DFT results

- alpha-quartz O₂Si, H–O defect pair (Hᵢ–Oᵢ), charge 0, spin 1/2, about C1 symmetry, nucleus: O with 1 H at 0.98 Å and 1 Si at 1.95 Å, part of the defect and with the most spin: HSE06 ¹⁷O principal hyperfine coupling constant (smallest in magnitude) 72.2 MHz, principal component of A(¹⁷O) with the second-largest magnitude 73.4 MHz, principal component of A(¹⁷O) with the largest absolute value -289 MHz, core-polarization contribution to the ¹⁷O isotropic hyperfine coupling constant 102 MHz
- monoclinic HfO₂, H–N defect pair (Hᵢ–Nᵢ), charge +1, spin 1/2, about C1 symmetry, nucleus: O with 4 Hf at 2.15 to 2.27 Å, 2.58 Å from the atom with the most spin: HSE06 (remark: this charge is never the stable one) ¹⁷O principal hyperfine coupling constant (smallest in magnitude) -9.93 MHz, principal component of A(¹⁷O) with the second-largest magnitude -10.0 MHz, principal component of A(¹⁷O) with the largest absolute value -29.4 MHz, core-polarization contribution to the ¹⁷O isotropic hyperfine coupling constant 5.07 MHz